LaRuRhAs2 in I-4m2, neutral H interstitial, 25-atom cell by PBEsol → near-Fermi-level density of states (DOS, window half-width ≈ 0.4 eV) 0.557 states/eV per atom
Hf5NiSb3 in P63/mcm, neutral Ni vacancy, 36-atom cell, from the pure elements by MS1 (remark: doubtful: it includes the strain energy of another functional's geometry) → ΔE_f 1.3 eV
cubic TiAl₃ by PBEsol+DMFT → max. long-lived d moment (PM state) 0.189 μ_B, maximum equal-time d-shell moment 1.656 μ_B
U₃As₄ in I-43d, Y_U, substituted fraction x = 1/12 by PET-OMat-S (machine-learned potential) → ΔE_sub -1.1 eV
(010)-oriented MgCd₂O₃ surface in Cc, 5.2 Å thin film by HSE06 → electron affinity χ 3.7 eV
Al₂PAs in P1, Si_As (site 4 of 4), substituted fraction x = 1/8 by MACE-MPA-0 (machine-learned potential) → ΔE_sub 1.8 eV
HfRhAl in Pnma by rev-vdW-DF2 → calculated bandgap 0.0 eV
Y₂Pd₆B in Fm-3m, Co_Pd, substituted fraction x = 1/24 by r2SCAN → ΔE_sub 1.3 eV